DFT results

Task: estimate the HSEsol result for ordered Hf$_{0.5}$Ti$_{0.5}$O$_{2}$ (I$\bar{4}$m2, #119) (+0.8% (001) biaxial strain).
Answer: computed band gap 3.68 eV
Measurements on Hf0.5Ti0.5O2 (orthorhombic, Pbcn) find an optical gap of 3.42 eV (nanostructure, nanocrystalline sputtered film, allowed indirect transition, optical transmission).

Task: estimate the PBE result for Ni2AsI (R3m).
Answer: density of states within about 0.2 eV of the Fermi level 0.937 states/eV per atom and mean Fermi velocity 3.932 10⁵ m/s

Task: estimate the CHGNet 0.3.0 (machine-learned potential) result for TiWC$_{2}$ (R$\bar{3}$m, #166).
Answer: volume 10.4 Å³ per atom

Task: estimate the PBE0@PBE result for AgInSTe (C2) (C2 order) (remark: doubtful: the gap is so narrow that the bands may be crossed or inverted).
Answer: computed band gap 0.10 eV